Crystal	Case	Functional	Remark	Result
Si(100)-(2×1) with every dimer capped by one OH and one H, the OH groups aligned on one side of the row	Si atom (bonded to 2 H, and to O of the surface) of intact adsorbed SiH2, θ = 0.85 nm⁻²	HSE06 ΔSCF on r2SCAN+rVV10 geometries	not checked against measurements; the surface is metastable, as it has a lower form; at best metastable, as a reacted form is lower	core-level Si 2p3/2 binding-energy shift (relative to Si bonded to 2 H in gaseous SiH2) -3.88 eV
Ge(100)-(2×1) with every dimer capped by one OH and one H, the OH groups aligned on one side of the row	Si atom (in HISi; bonded to H and I, and to 2 O of the surface) of reacted SiH2I2 (split into H3IO2Si (with H2O2 from the slab, with no bond to the surface), H (on Ge) and I (on Ge)), θ = 0.78 nm⁻²	HSE06 ΔSCF on r2SCAN+rVV10 geometries	not checked against measurements; other products may be lower	core-level Si 2p3/2 binding-energy shift (relative to Si bonded to 2 H and 2 I in gaseous SiH2I2) -1.14 eV
Cu(100) (clean surface)	Si atom (in C6H16NSi; bonded to 2 H and N, and to 4 Cu of the surface) of reacted SiH3(NiPr2) (split into C6H16NSi (on Cu) and H (on Cu)), θ = 0.99 nm⁻²	r2SCAN ΔSCF on r2SCAN+rVV10 geometries	not checked against measurements; other products may be lower	core-level Si 2p3/2 binding-energy shift (relative to Si bonded to 3 H and N in gaseous SiH3(NiPr2), after adding the adsorbate-free surface's work function) -1.69 eV; initial-state part of the Si 2p3/2 shift (relative to Si bonded to 3 H and N in gaseous SiH3(NiPr2), after adding the adsorbate-free surface's work function) 1.48 eV; final-state (screening) part of the Si 2p3/2 shift (relative to Si bonded to 3 H and N in gaseous SiH3(NiPr2), after adding the adsorbate-free surface's work function) -3.17 eV
bare Al(111)	Si atom (bonded to Cl and Si, and to Al of the surface) of intact adsorbed Si2Cl6, coverage 0.91 per nm²	PBEsol ΔSCF on r2SCAN+rVV10 geometries	not checked against measurements; partly dissociated, with a bond stretched by over 18%; at best metastable, as a reacted form is lower	core-level Si 2p3/2 binding-energy shift (relative to Si bonded to 3 Cl and Si in gaseous Si2Cl6, after adding the adsorbate-free surface's work function) -3.86 eV
p(2×2) asymmetric-dimer phase of clean Si0.5Ge0.5(100)	Si atom (in SiH3; bonded to 3 H, and to Ge of the surface) of reacted trisilylamine (split into SiH3 (on Ge) and H6NSi2 (on Si)), θ = 0.82 nm⁻²	PBEsol ΔSCF on r2SCAN+rVV10 geometries	not checked against measurements; one random arrangement of the alloy; other products may be lower	core-level Si 2p3/2 binding-energy shift (relative to Si bonded to 3 H and N in gaseous SiH3(NSi2H6)) -2.07 eV
hydroxylated monoclinic HfO2(-111) surface (2.3 terminal OH/nm², 2.3 bridging OH/nm²)	Si atom (bonded to 2 F, and to O and Hf of the surface) of intact adsorbed SiF2, θ = 0.76 nm⁻²	HSE06 ΔSCF on r2SCAN+rVV10 geometries	not checked against measurements	core-level Si 2p3/2 binding-energy shift (relative to Si bonded to 2 F in gaseous SiF2) -3.09 eV
bare C54-phase TiSi2(001)	Si atom (bonded to 3 H and Cl, and to Ti of the surface) of intact adsorbed SiH3Cl, θ = 0.64 nm⁻²	PBEsol ΔSCF on r2SCAN+rVV10 geometries	not checked against measurements; the thin slab distorts; the surface is metastable, as it has a lower form; at best metastable, as a reacted form is lower	core-level Si 2p3/2 binding-energy shift (relative to Si bonded to 3 H and Cl in gaseous SiH3Cl, after adding the adsorbate-free surface's work function) -3.70 eV
hydroxylated wurtzite ZnO(0001), with 5.6 bridging OH per nm²	Si atom (bonded to 3 H and Si) of intact adsorbed Si2H6, coverage 0.92 per nm²	r2SCAN ΔSCF on r2SCAN+rVV10 geometries	not checked against measurements; the slab has an unscreened polarization field; at best metastable, as a reacted form is lower; a bond of the surface opens	core-level Si 2p3/2 binding-energy shift (relative to Si bonded to 3 H and Si in gaseous Si2H6) -3.34 eV; initial-state part of the Si 2p3/2 shift (relative to Si bonded to 3 H and Si in gaseous Si2H6) -1.65 eV; final-state (screening) part of the Si 2p3/2 shift (relative to Si bonded to 3 H and Si in gaseous Si2H6) -1.69 eV